r²SCAN-D4//ωB97X-D3(BJ) run on the gas-phase dissociation Sc(NH2)(OEt)2 → Sc(NH2)(OEt) + OEt (remark: not checked against measurements; a structure keeps a stray imaginary mode) finished: bond dissociation energy at 0 K = 4.80 eV
ωB97M-V//ωB97X-D3(BJ) run on gas-phase dissociation Mg(NH2)(NHtBu) → Mg(NH2) + NHtBu (remark: not checked against measurements) finished: bond dissociation energy at 0 K = 3.40 eV
ωB97M-V//ωB97X-D3(BJ) run on gas-phase dissociation VCl3(OSiMe3) → VCl3 + OSiMe3 (remark: not checked against measurements) finished: bond dissociation energy at 0 K = 3.85 eV
r²SCAN-D4//ωB97X-D3(BJ) run on vapor-phase Co(CF3)(CO)4 splitting into neutral Co(CO)4 and CF3 fragments (remark: not checked against measurements; the double hybrid and the other functionals disagree) finished: bond dissociation energy at 0 K = 2.10 eV
CCSD(T)//ωB97X-D3(BJ) run on the gas-phase dissociation Y(NH2)(OEt)2 → Y(OEt)2 + NH2 (remark: not checked against measurements) finished: bond dissociation energy at 0 K = 4.04 eV
r²SCAN-D4//ωB97X-D3(BJ) run on the gas-phase dissociation As(NEt2)2(OH) → As(NEt2)2 + OH (remark: not checked against measurements) finished: bond dissociation energy at 0 K = 3.47 eV
CCSD(T)//ωB97X-D3(BJ) run on unimolecular decomposition of HfCl3(NCO)(g) to HfCl2(NCO)(g) and Cl(g) (remark: not checked against measurements) finished: bond dissociation energy at 0 K = 5.25 eV
ωB97M-V//ωB97X-D3(BJ) run on gas-phase dissociation BMe2(CH2Ph) → BMe(CH2Ph) + CH3 (remark: not checked against measurements) finished: bond dissociation energy at 0 K = 4.52 eV